With perturbation theory (r2SCAN), we obtain for cubic La3Cu3Bi2Sb2 [I2_13, No. 199] (temperature: 300, bands: hse06, carriers: holes, doping: 19) an electronic dielectric constant supplied to AMSET of 23.6. Calculations on trigonal Mo2SiSe2S4 [P3m1, No. 156] with G0W0 with spin-orbit coupling yield a theoretical VBM–CBM gap of 1.01 eV. Calculations on a monoclinic IrV2O6(11-1) slab [P2_1/c, No. 14] with DFT (r2SCAN) yield a surface energy σ of 0.77 J/m². With r2SCAN+rVV10, we obtain for tetragonal Ga2Te3 [I-42d, No. 122] a net magnetization of 0.00 Bohr magnetons per atom. With r2SCAN+rVV10, we obtain for the (100) surface of Hg3Te2I2 [Cmm2] a surface energy σ of 0.29 J/m². Calculations on orthorhombic CuFeO(PO4) [Pnma, No. 62] with r2SCAN+U yield a highest magnetic moment on any atom of 3.91 μB, a saturation magnetization of 0.00 T and an energy gain of the FM state over the most stable alternative spin configuration of -57 meV per magnetic atom. With DFT (r2SCAN), we obtain for orthorhombic TaRe2B [Cmcm, No. 63] a net magnetization of 0.00 Bohr magnetons per atom. Calculations on rhombohedral CaBi2Te4 [R-3m, No. 166] with r2SCAN+rVV10 (remark: without LO-TO splitting) yield a top zone-centre optical mode of 200 cm⁻¹. Calculations on Heusler Co2ZrSn [Fm-3m, No. 225] with DFT (r2SCAN) yield a net magnetization of 0.50 Bohr magnetons per atom. When it is measured, the saturation moment per atom is 0.378 μB (L2_1). Calculations on a tetragonal Pt5SbTe2(001) slab [I4/mmm, No. 139] with r2SCAN+D4 yield a WF of 3.68 eV. Calculations on tetragonal Ba2ZnN2 [I4/mmm, No. 139] (temperature: 300) with derived from AMSET without the carriers' screening of phonons (r2SCAN's bands fitted to HSE06's, with spin-orbit coupling), and from the phonons' Boltzmann equation (r2SCAN) yield a maximum p-type thermoelectric figure of merit at 600 K (κ_L scaled from 300 K) of 0.3. With hybrid DFT (HSE06), we obtain for tetragonal BePd2S3 [I-4m2, No. 119] a theoretical VBM–CBM gap of 1.24 eV.